Computed values

| formula | method | remark | result | expt. |
|---|---|---|---|---|
| GaSb(110) (F-43m)/Cu2ZnGeSe4(101) (I-42m) heterojunction | r²SCAN+rVV10 with HSE06 band edges | - | valence band offset ΔE_v (positive if lower in Cu2ZnGeSe4) 0.76 eV; conduction band offset ΔE_c (positive if lower in Cu2ZnGeSe4) 0.58 eV | - |
| Bi4Si3O12(110) (I-43d)/Y2O3(110) (Ia-3) heterojunction | r²SCAN+rVV10 with HSE06 band edges | - | valence band offset ΔE_v (positive if lower in Y2O3) -0.15 eV | - |
| GdTaO4(001) (P2/c)/Ba2TiSi2O8(100) (P4bm) heterojunction | r²SCAN+rVV10 with HSE06 band edges | 4f levels left out | valence band offset ΔE_v (positive if lower in Ba2TiSi2O8) 0.67 eV; conduction band offset ΔE_c (positive if lower in Ba2TiSi2O8) 0.41 eV | - |
| Bi2TeO6(010) (Cmce)/ZrS3(001) (P21/m) heterojunction | r²SCAN+rVV10 with HSE06 band edges | - | valence band offset ΔE_v (positive if lower in ZrS3) -0.81 eV; conduction band offset ΔE_c (positive if lower in ZrS3) 0.19 eV | - |
| AgI(110) (F-43m)/HgCdTe2(112) (P-4m2) [zincblende (110)] heterojunction, lattice match 3 | HSE06 hybrid DFT | not checked against measurements | valence band offset ΔE_v (positive if lower in HgCdTe2) -0.35 eV; conduction band offset ΔE_c (positive if lower in HgCdTe2) 1.47 eV | - |
| CdSe(10-10) (P63mc)/AlTaO4(010) (Pbcn) heterojunction | r²SCAN+rVV10 with HSE06 band edges | - | valence band offset ΔE_v (positive if lower in AlTaO4) 1.97 eV; conduction band offset ΔE_c (positive if lower in AlTaO4) -1.55 eV | - |
| GeS(001) (Pnma)/InGaAs2(100) (P-4m2) [zincblende (110)] heterojunction | r²SCAN+rVV10 with HSE06 band edges | - | valence band offset ΔE_v (positive if lower in InGaAs2) -0.21 eV; conduction band offset ΔE_c (positive if lower in InGaAs2) 0.92 eV | - |
| LuNbO4(110) (C2/c)/BiTaO4(100) (Pnna) heterojunction | r²SCAN+rVV10 with HSE06 band edges | - | valence band offset ΔE_v (positive if lower in BiTaO4) 0.03 eV; conduction band offset ΔE_c (positive if lower in BiTaO4) 1.02 eV | - |
| ZnGa2O4(110) (Fd-3m)/CdS(110) (F-43m) heterojunction | r²SCAN+rVV10 with HSE06 band edges | - | valence band offset ΔE_v (positive if lower in CdS) -1.37 eV; conduction band offset ΔE_c (positive if lower in CdS) 0.94 eV | - |
| InGaSb2(100) (P-4m2) [zincblende (110)]/KPrTe2(10-14) (R-3m) heterojunction | r²SCAN+rVV10 with HSE06 band edges | 4f levels left out | valence band offset ΔE_v (positive if lower in KPrTe2) 0.90 eV; conduction band offset ΔE_c (positive if lower in KPrTe2) -0.59 eV | - |
| CaSe(100) (Fm-3m)/LiI(100) (Fm-3m) heterojunction | r²SCAN+rVV10 with HSE06 band edges | - | valence band offset ΔE_v (positive if lower in LiI) 0.22 eV; conduction band offset ΔE_c (positive if lower in LiI) -1.90 eV | - |
| CuInTe2(110) (I-42d)/CuI(110) (F-43m) heterojunction | r²SCAN+rVV10 with HSE06 band edges | not checked against measurements | valence band offset ΔE_v (positive if lower in CuI) 0.53 eV; conduction band offset ΔE_c (positive if lower in CuI) -1.19 eV | - |
| I-42d AgInSe2(103) on I-42d CuInTe2(103) | r²SCAN+rVV10 with HSE06 band edges | not checked against measurements | valence band offset ΔE_v (positive if lower in CuInTe2) -0.62 eV; conduction band offset ΔE_c (positive if lower in CuInTe2) -0.57 eV | - |
| BaTiO3(11-20) (R3m)/InP(110) (F-43m) heterojunction | r²SCAN+rVV10 with HSE06 band edges | - | valence band offset ΔE_v (positive if lower in InP) -3.19 eV; conduction band offset ΔE_c (positive if lower in InP) -0.90 eV | - |
| ZrO2(111) (Fm-3m)/GaS(0001) (P63/mmc) heterojunction | r²SCAN+rVV10 with HSE06 band edges | - | valence band offset ΔE_v (positive if lower in GaS) -1.14 eV; conduction band offset ΔE_c (positive if lower in GaS) 1.58 eV | - |
| Ga2O3(100) (C2/m)/CuI(100) (F-43m) heterojunction | r²SCAN+rVV10 with HSE06 band edges | - | valence band offset ΔE_v (positive if lower in CuI) -3.29 eV; conduction band offset ΔE_c (positive if lower in CuI) -1.68 eV | the interface of Ga2O3 with CuI: valence band offset = 0.25 eV (in size, XPS Kraut method), conduction band offset = 1.25 eV (in size, XPS Kraut method) |
| CsO(011) (Immm)/MgSiAs2(100) (I-42d) heterojunction | r²SCAN+rVV10 with HSE06 band edges | - | valence band offset ΔE_v (positive if lower in MgSiAs2) 0.14 eV; conduction band offset ΔE_c (positive if lower in MgSiAs2) 1.61 eV | - |
| ZnSnAs2(110) (I-42d)/GaSb(110) (F-43m) heterojunction | r²SCAN+rVV10 with HSE06 band edges | not checked against measurements | valence band offset ΔE_v (positive if lower in GaSb) -0.47 eV; conduction band offset ΔE_c (positive if lower in GaSb) -0.44 eV | - |
| Ca2AsI(0001) (R-3m)/AlP(111)A (F-43m) heterojunction | r²SCAN+rVV10 with HSE06 band edges | - | valence band offset ΔE_v (positive if lower in AlP) 1.14 eV; conduction band offset ΔE_c (positive if lower in AlP) 0.98 eV | - |
| Pmc21 AlInN2(010) [wurtzite (10-10)] on Pnma Li3PO4(101) | r²SCAN+rVV10 with HSE06 band edges | - | valence band offset ΔE_v (positive if lower in Li3PO4) 2.31 eV; conduction band offset ΔE_c (positive if lower in Li3PO4) -3.14 eV | - |
| Lu2O3(100) (Ia-3)/ZnGa2S4(100) (I-4) heterojunction | r²SCAN+rVV10 with HSE06 band edges | - | valence band offset ΔE_v (positive if lower in ZnGa2S4) -1.08 eV; conduction band offset ΔE_c (positive if lower in ZnGa2S4) 1.06 eV | - |
| BaTiF6(11-20) (R-3m)/Cu2MgSiS4(010) (Pmn21) heterojunction | r²SCAN+rVV10 with HSE06 band edges | - | valence band offset ΔE_v (positive if lower in Cu2MgSiS4) -4.91 eV; conduction band offset ΔE_c (positive if lower in Cu2MgSiS4) -1.38 eV | - |
| CdSe(100) (F-43m)/ThOS(001) (P4/nmm) heterojunction | r²SCAN+rVV10 with HSE06 band edges | - | valence band offset ΔE_v (positive if lower in ThOS) 1.16 eV; conduction band offset ΔE_c (positive if lower in ThOS) 0.70 eV | - |
| P63/mmc CuAlO2(10-10) on R-3m RbLaS2(0001) | r²SCAN+rVV10 with HSE06 band edges | - | valence band offset ΔE_v (positive if lower in RbLaS2) -2.78 eV; conduction band offset ΔE_c (positive if lower in RbLaS2) -2.71 eV | - |
| Y3TaO7(010) (C2221)/CdP2(100) (Pna21) heterojunction | r²SCAN+rVV10 with HSE06 band edges | - | valence band offset ΔE_v (positive if lower in CdP2) -2.06 eV; conduction band offset ΔE_c (positive if lower in CdP2) 0.89 eV | - |
| ZnTiO3(0001) (R-3)/OsAl2(101) (I4/mmm) heterojunction | r²SCAN+rVV10 with HSE06 band edges | - | valence band offset ΔE_v (positive if lower in OsAl2) -3.94 eV; conduction band offset ΔE_c (positive if lower in OsAl2) -0.21 eV | - |
| TlInS2(0001) (P63/mmc)/MoS2(0001) (P63/mmc) heterojunction | r²SCAN+rVV10 with HSE06 band edges | - | valence band offset ΔE_v (positive if lower in MoS2) 1.26 eV; conduction band offset ΔE_c (positive if lower in MoS2) 0.60 eV | - |
| Ga2AsP(100) (P-4m2) [zincblende (110)]/Ba3P14(010) (P21/c) heterojunction | r²SCAN+rVV10 with HSE06 band edges | - | valence band offset ΔE_v (positive if lower in Ba3P14) 1.49 eV; conduction band offset ΔE_c (positive if lower in Ba3P14) 0.82 eV | - |
| I4122 CdAs2(100) on P-3m1 Ge2As2Te5(0001) | r²SCAN+rVV10 with HSE06 band edges | - | valence band offset ΔE_v (positive if lower in Ge2As2Te5) 0.21 eV; conduction band offset ΔE_c (positive if lower in Ge2As2Te5) 0.67 eV | - |
| BaF2(110) (Fm-3m)/NiO(100) (Fm-3m) heterojunction | r²SCAN+rVV10 with HSE06 band edges | - | valence band offset ΔE_v (positive if lower in NiO) -3.87 eV; conduction band offset ΔE_c (positive if lower in NiO) 0.34 eV | - |
| YPtSb(100) (F-43m)/MgGeP2(110) (I-42d) heterojunction | r²SCAN+rVV10 with HSE06 band edges | - | valence band offset ΔE_v (positive if lower in MgGeP2) 1.06 eV; conduction band offset ΔE_c (positive if lower in MgGeP2) -0.38 eV | - |
| AgGaS2(103) (I-42d)/CuGaSe2(103) (I-42d) heterojunction, lattice match 2 | r²SCAN+rVV10 with HSE06 band edges | not checked against measurements | valence band offset ΔE_v (positive if lower in CuGaSe2) -0.77 eV; conduction band offset ΔE_c (positive if lower in CuGaSe2) 0.13 eV | - |